With r²SCAN, we obtain for SrCaLi₂HfSe₅ (#8) an energy of formation of -1.80 eV per atom.
Calculations on YPtGe (#186) with GGA-PBEsol yield an energy of formation of -1.11 eV per atom.